MoPt5 (space group Cmmm); r2SCAN meta-GGA; ωp 4.62 eV; rms Fermi velocity ⟨v_F²⟩^(1/2) 3.62 ×10⁵ m/s; electrical resistivity times electron MFP 9.20 ×10⁻¹⁶ Ω m²; lowest free-carrier plasma energy 3.54 eV; maximum Drude plasma frequency 5.13 eV; ρλ product along the best axis 7.46 ×10⁻¹⁶ Ω m²
ordered LaIn₀.₂₅Ga₀.₇₅ (space group No. 166); r2SCAN meta-GGA; absorption cross section per unit volume of a small sphere in water from 400 to 700 nm 16 μm²/μm³; absorption cross section per unit volume of a small sphere in water from 700 to 1350 nm 3.4 μm²/μm³